Simulation summary

monoclinic HfO₂, interstitial H atom complexed with F incorporated on the O sublattice, O site in a shell of 3 Hf, mean radius 2.08 Å, charge states +2 and +1 with net moments of 0 μB and 1 μB respectively
functional: HSE
remark: one charge is never the lowest (negative U); the pair isn't bound at some charges; the host also self-traps holes; such energies were too low in their lab check
E_em^vert (h⁺ capture, initial q = +1): 4.30 eV